First-principles data

Compound	Space group	System	Functional	Remark	CQ(²⁵Mg) [MHz]	Local spin population from Voronoi analysis [electrons]
MgO	Fm-3m	N on O's site next to interstitial H, charge -1, spin 1/2, about Cs symmetry, nucleus: Mg with 1 H at 1.88 Å and 6 O at 2.08 to 2.19 Å, 1.88 Å from the atom with the most spin, mean of 2 alike	r2SCAN on HSE06 geometries	this charge is never the stable one	-1.81	-0.001